Within DFT-PBEsol, BeMgSbH (No. 156) is found to have a bulk modulus of 59 GPa.

CdCaSe2 (No. 166) (on the lattice of CaMgSe2) was studied in DFT-PBEsol (remark: without LO-TO splitting), where its highest optical phonon frequency at Γ equals 221 cm-1.

Within hybrid DFT (HSE06), IrMn3Hf2 (No. 166) (-1% biaxial strain in the (11-20) plane) (remark: not the ground state) is found to have a DOS near E_F (about ±0.2 eV) of 0.370 states/eV per atom, a spin polarisation near the Fermi level of 1.63 %, a highest spin moment of any atom of 3.737 μB, an E(ε) − E(0) of 3.063 meV per atom and a direction-averaged in-plane stress σ_ip (positive for tension) of -3.026 GPa.

silver arsenide (No. 59) was studied in hybrid DFT (HSE06), where its lowest zone-center optical phonon frequency (negative if imaginary) equals 43.07 cm-1.

AuCrSe2 (R3m) was studied in DFT (LDA), where its magnetic moment equals 0.75 μB per atom.

MgInAlSe4 (I-4) was studied in DFT-PBEsol (remark: without LO-TO splitting), where its highest optical phonon frequency at Γ equals 363 cm-1.

Ir2VTa (No. 119) (on the lattice of TaCoIr2) was studied in DFT-PBEsol (remark: without LO-TO splitting), where its highest optical phonon frequency at Γ equals 300 cm-1.

AlLa2Si2 (No. 71) was studied in r²SCAN+rVV10, where its formation energy from the elements equals -0.70 eV per atom.